Simulation summary

When PrCd3P3 (P63/mmc, hexagonal) is calculated with r²SCAN, the ΔE(VB1–VB2) is 0.00 eV. We ran r2SCAN+rVV10 on Y5Bi4P (I4/m) and found that its mean Bader charge on yttrium atoms is 1.73 e, its mean Bader charge on bismuth atoms is -1.68 e and its mean Bader charge on phosphorus atoms is -1.95 e. When C12H9BrN2 (P-1, triclinic) is calculated with r2SCAN+rVV10, the electric field gradient (EFG) Vzz at bromine nuclei is 4.90 ×10²¹ V/m², the asymmetry parameter η of the Br EFG tensor is 0.22, the magnitude of e²qQ/h at the Br site is 36.6 MHz and the highest zero-field quadrupole resonance frequency of the Br nuclei is 18.4 MHz. We ran r²SCAN on Y6RuIr5 (Immm, orthorhombic) and found that its hyperbolic spectral bandwidth Δ(ħω) is 0.00 eV and its avg. Im ε_inter for λ from 800 to 2500 nm is 49. We ran r2SCAN+rVV10 on C2H8N8O6 (P-1) and found that its effective hole mass along a direction tilted 14° from the normal to the b–c plane is 1.1 m0 and its mh* (14° from b) is 2.6 m0. We ran r²SCAN on TlPb2Ta3O10 (P4/mmm, tetragonal) and found that its nearest-neighbour Ta–O distance is 1.77 Å, its nearest-neighbour Pb–O distance is 2.64 Å and its nearest-neighbour Tl–O distance is 3.15 Å. We ran r²SCAN on K2MnH5 (P4/mmm, tetragonal) and found that its magnitude of e²qQ/h at the Mn site is 0.847 MHz and its highest zero-field quadrupole resonance frequency of the Mn nuclei is 0.254 MHz. We ran r2SCAN+rVV10 on CuTa2S6 (C2/m) and found that its total magnetic moment per atom is 0.0 Bohr magnetons per atom. We ran r²SCAN on Ca3Hf2ZrAs6 (C2/m, monoclinic) and found that its mean Bader charge on calcium atoms is 1.41 e, its mean Bader charge on hafnium atoms is 1.89 e, its mean Bader charge on zirconium atoms is 1.85 e and its mean Bader charge on arsenic atoms is -1.65 e. We ran r²SCAN on RbNdO2 (R-3m, rhombohedral) and found that its elastic constant C11 is 173 GPa, its elastic constant C12 is 52.6 GPa, its elastic constant C13 is 34.3 GPa, its elastic constant C33 is 123 GPa, its elastic constant C44 is 28.5 GPa and its elastic constant C14 is 4.2 GPa. We ran r2SCAN+rVV10 on C10H14N4O4S (Fdd2, orthorhombic) and found that its E_form is -0.4 eV/atom. We ran r²SCAN on NaMg2(SeO3)2(OH) (Pnma, orthorhombic) and found that its elastic constant C11 is 93.9 GPa, its elastic constant C12 is 26.1 GPa, its elastic constant C13 is 52.5 GPa, its elastic constant C22 is 106 GPa, its elastic constant C23 is 26.8 GPa and its elastic constant C33 is 96.5 GPa. We ran r2SCAN+rVV10 on SrInAs (P3m1, trigonal) and found that its me* is 0.31 m0. We ran r2SCAN+rVV10 shifted to the HSE06 gap on C10H8Br2CdN2 (C2/c, monoclinic) and found that its n(0) is 1.88, its optical permittivity ε_opt is 3.52, its refractive index n (λ = 589 nm) is 1.94, its zero-frequency electronic birefringence Δn(0) is 0.395, its Δn(589 nm) is 0.466 and its Abbe number Vd is 17. When Sc5Ti5Sn6 (Amm2, orthorhombic) is calculated with r²SCAN, the ωp is 1.58 eV, the vF,rms is 2.03 ×10⁵ m/s, the ρλ is 42.4 ×10⁻¹⁶ Ω m², the ωp,min is 1.31 eV, the Drude plasma energy (maximum over directions) is 1.84 eV and the resistivity × MFP along the best axis is 34.5 ×10⁻¹⁶ Ω m². When Li2PuN2 (P-3m1, trigonal) is calculated with r²SCAN, the saturation magnetization is 0.80 T and the DOS spin polarization at EF is 100 %. We ran r²SCAN on Zr5AgGe3 (P63/mcm, hexagonal) and found that its mean Bader charge on zirconium atoms is 1.16 e, its mean Bader charge on silver atoms is -0.79 e and its mean Bader charge on germanium atoms is -1.67 e. When NbRhPt4 (C2/m) is calculated with r²SCAN, the unscreened free-electron (Drude) plasma energy is 4.54 eV, the lowest principal unscreened plasma frequency is 4.43 eV, the Q_LSP (−ε′/ε″) at 633 nm is 0.03, the solar absorptance αs (opaque) is 33 %, the visible light transmittance of a 10 nm film is 12 % and the hyperbolic spectral bandwidth Δ(ħω) is 0.00 eV. We ran r²SCAN on YMg5 (P-62m, hexagonal) and found that its partial DOS of Y 4d states at EF per eV and Y atom is 1.21. We ran r²SCAN on ZrAuZn2 (Cmcm, orthorhombic) and found that its shortest Zn–Zn bond length is 2.45 Å, its nearest-neighbour Au–Zn distance is 2.59 Å and its nearest-neighbour Zr–Au distance is 2.87 Å. We ran r²SCAN on Zr2Zn (I4/mmm) and found that its electric field gradient (EFG) Vzz at zirconium nuclei is -0.64 ×10²¹ V/m², its asymmetry parameter η of the Zr EFG tensor is 0.00, its magnitude of e²qQ/h at the Zr site is 2.73 MHz, its highest zero-field quadrupole resonance frequency of the Zr nuclei is 0.820 MHz, its electric field gradient (EFG) Vzz at zinc nuclei is -1.15 ×10²¹ V/m² and its asymmetry parameter η of the Zn EFG tensor is 0.00. We ran r2SCAN+rVV10 on C9H10AgNO3 (P21, monoclinic) and found that its mean Bader basin volume V_Bader of Ag is 23.1 Å^3, its mean Bader basin volume V_Bader of C is 9.1 Å^3, its mean Bader basin volume V_Bader of O is 16.8 Å^3, its mean Bader basin volume V_Bader of N is 12.3 Å^3 and its mean Bader basin volume V_Bader of H is 5.2 Å^3. We ran r2SCAN+U+rVV10 on TlCo2CrCl8 (R-3, rhombohedral) and found that its magnetic moment on the cobalt atom is 2.55 Bohr magnetons and its magnetic moment on the chromium atom is -2.71 Bohr magnetons. When CaLaAuTe3 (C2/m, monoclinic) is calculated with r2SCAN+rVV10, the mean Bader basin volume V_Bader of Ca is 15.4 Å^3, the mean Bader basin volume V_Bader of La is 22.7 Å^3, the mean Bader basin volume V_Bader of Au is 28.0 Å^3 and the mean Bader basin volume V_Bader of Te is 41.3 Å^3.